r²SCAN+U predicts that Ni3(BO3)2 (space group Pnnm) (at 300 K) has a phonon thermal conductivity along the a axis of 13 W m⁻¹ K⁻¹, a lattice thermal conductivity κl in the b direction of 11 W m⁻¹ K⁻¹ and a c-axis lattice thermal conductivity of 12 W m⁻¹ K⁻¹.
DFT (r2SCAN) gives BaBiRuO6 (space group P312) (at 600 K) a phonon thermal conductivity along the a axis of 2.1 W m⁻¹ K⁻¹, a lattice thermal conductivity κl in the b direction of 2.1 W m⁻¹ K⁻¹ and a c-axis lattice thermal conductivity of 1.4 W m⁻¹ K⁻¹.